Calculated properties

compound  space group  theory  resistivity of a square wire of width 8 nm at 300 K [uOhm cm]
LiPt3Zn2H  P4/mmm, #123  DFT (PBEsol)  12.4
LaNi2Rh2Si  Cmmm  DFT (PBEsol)  23.1
BaPdBi  P63/mmc, #194  DFT (PBEsol)  64.2
C16 Zr2Rh  -  DFT (PBEsol)  120.0